At the DFT (PBEsol) level, Ga4AlN5 (space group #82) shows a lattice constant a of 7.074 Å and a lattice constant c of 4.475 Å.
According to hybrid DFT (HSE06), the (100) face of Sc3GaN4 (space group #139) (d_slab = 6.7 Å) has a calculated smallest direct gap of 2.161 eV.
According to DFT-LDA, the (0001) surface of Mo3InTe3 (space group P63/m) (11.4 Å film) has a calculated band gap of 0.00 eV. Experimentally, bulk Mo3InTe3 (P63/m) has a band gap of 0 eV (a metal, no gap).
At the optB88-vdW level, the (11-20) face of Sn2STe (space group #166) (d_slab = 8.5 Å) (remark: doubtful: it includes the strain energy of another functional's geometry) shows a surface energy of 0.36 J/m².
According to DFT-LDA, the (11-20) face of α-lithium gallium oxide (d_slab = 8.7 Å) has an electron affinity of 3.51 eV.
According to DFT (PBEsol), the (10-10) face of CoAg (space group #166) (d_slab = 5.4 Å) has a net magnetic moment of 0.88 μB per atom.
According to PBE+D3(BJ), W4Se5Te3 (space group #156) has a lattice constant a of 3.360 Å and a lattice constant c of 26.31 Å.
According to DFT-LDA, the (110) face of PbGe (space group #216) (d_slab = 9.1 Å) (remark: doubtful) has a density of states within about 0.2 eV of the Fermi level of 0.164 states/eV per atom.
According to DFT (PBEsol), TiGeN2O (space group Cc) has a formation energy of -1.25 eV per atom.
At the r2SCAN+rVV10 level, a two-dimensional (2D) nanosheet of TiSnS4 (space group #10) (1-layer slab) shows a formation energy of -0.96 eV per atom.
According to DFT (PBEsol), the (110) face of rock-salt niobium monocarbide (d_slab = 9.4 Å) has a mean distance to the nearest neighbour of 2.158 Å, a distance between the film's outermost nuclei of 7.863 Å and a shortest distance between two atoms of 2.080 Å.
According to DFT (PBEsol), a neutral P-on-Co antisite (P_Co) (site 2 of 2) in Co3Ni3P4 (space group #25) (periodic cell with 30 atoms) (remark: doubtful: the average over energy may be far from the value at the Fermi level itself, and can even change the other way) has a density of states within about 0.4 eV of the Fermi level of 0.486 states/eV per atom.
According to GFN1-xTB (tight binding), a two-dimensional (2D) nanosheet of W3Se4S2 has a highest zone-centre vibration of the computed cell of 406.7 cm⁻¹.
According to vdW-DF-cx, a neutral F interstitial (F_i) in Ga3AsN2 (space group #36) (periodic cell with 36 atoms) has a net spin moment of the cell of 1 μB and a largest spin moment on one atom of 0.416 μB.
According to DFT (PBEsol), the (11-20) face of hcp titanium (d_slab = 7.2 Å) has a calculated band gap of 0.00 eV. In experiments on bulk Ti (P63/mmc), the band gap is 0 eV (a metal, no gap).
According to SevenNet-l3i5 (machine-learned potential), a Mg-on-Zn substitution (Mg_Zn) in Zn2GaAl3O8 (space group #166) (on 1 of 4 sublattice sites) has a substitution energy of -2.47 eV.